Calculated properties

According to RPBE//r2SCAN+rVV10, the etch step (*N)2(*NH)Si(NH2) + HF(g) + HF(g) → (*N)(*NH)SiF(NH2) + *NH + HF(g) (HF breaking the Si-N back bond (to *N), with a second HF as the proton's relay) on Si3N4(0001) (β phase) covered by NH2 at 6.0 per nm² and NH at 6.0 per nm² (1.50 nm² supercell) (remark: not checked against measurements; a proton is already shared or passed in the adsorbed state) has a coadsorption energy of the two molecules before reaction (negative = bound) of -0.86 eV.
At the HSE06-D3(BJ)//r2SCAN+rVV10 with a ωB97M-V cluster correction level, the etch step (*O)3Si(OH) + HF(g) + HF(g) → (*O)3SiF + HF(g) + H2O(g) (HF replacing OH, with a second HF as the proton's relay) on amorphous SiO2 with 2.1 OSiMe3 and 2.1 OH per nm² (at the Si that starts bonded to O at 1.60, O at 1.61, O at 1.62 and O at 1.65 Å, whose 1.62 Å bond breaks, 1.45 nm² cell) (remark: not checked against measurements; one patch of a glass that a learned potential made; one site of one small amorphous model) shows a coadsorption energy E_coads of both reactant molecules (negative = bound) of -0.98 eV, a reaction energy ΔEr (free reactants → free products) of -0.09 eV, an energy of the adsorbed products relative to the separated reactants of -0.90 eV and a combined desorption energy of the two volatile products of 0.82 eV.